1. RaMoF6 (R-3m), +1% biaxial strain in the (11-20) plane: PBEsol largest local magnetic moment (spin contribution) 1.676 Bohr magnetons, strain energy 0.412 meV/atom, half-trace of the in-plane stress tensor (compression negative) 0.664 GPa
2. TiNiCu2 (P21/m), -1% biaxial strain in the (001) plane: r2SCAN density of states within about 0.2 eV of the Fermi energy 0.602 states/eV per atom, strain energy 2.284 meV/atom, half-trace of the in-plane stress tensor (compression negative) -2.938 GPa
3. tetragonal Ni$_4$Cu$_3$ (#139), -0.75% biaxial strain parallel to (001): r2SCAN calculated band gap 0.0 eV
4. orthorhombic Sc$_2$Ni$_2$Zn (#71), at 4 gigapascals: SevenNet-0 (machine-learned potential) atomic volume 16 Å³/atom
5. B1 RbF, ε = +2% along [110], all other strain components zero: PBEsol mean NN distance 2.804 angstrom, shortest F nearest-neighbour distance 2.804 angstrom, d$_{max}$ from F to its first coordination shell 2.832 angstrom
6. monoclinic Pt$_4$Co$_4$Si$_3$Ge (#6): PET-OMat-S (machine-learned potential) frequency of the lowest Γ-point optical mode (negative values denote imaginary frequencies) 57.92 cm-1
7. TiSe2 (R-3m): rev-vdW-DF2 density of states within about 0.2 eV of the Fermi energy 0.314 states/eV per atom, average band velocity magnitude at E$_F$ 3.911 10⁵ m/s
8. Ru9Rh (P-6m2): SevenNet-0 (machine-learned potential) elastic constant C$_{44}$ 33.54 GPa, Poisson's ratio (Voigt–Reuss–Hill average) 0.461, polycrystalline longitudinal sound velocity 5.107 km s⁻¹, shear sound speed (polycrystalline) 1.377 km s⁻¹, θ$_D$ from the mean sound velocity 194.1 K
9. monoclinic Al$_2$TaC$_2$ (#12), atomic ordering with Immm symmetry: HSE12s (remark: doubtful: it includes the strain energy of another functional's geometry) energy relative to the ordered C2/c structure 34.32 meV/atom
10. tetragonal SrCaCo$_8$Sn$_4$ (#97): SevenNet-0 (machine-learned potential) Voigt–Reuss–Hill shear modulus 19.99 GPa, Young's modulus (Voigt–Reuss–Hill average) 55.45 GPa, elastic constant C$_{11}$ 110.0 GPa, elastic constant C$_{12}$ 67.60 GPa, elastic constant C$_{13}$ 61.80 GPa, elastic constant C$_{33}$ 133.2 GPa
11. monoclinic KPbCoH$_6$ (#8): HSE06 calculated band gap 2.7 eV
12. K2NaLaF6 (No. 87): HSE06 calculated E$_g$ (direct) 8.432 eV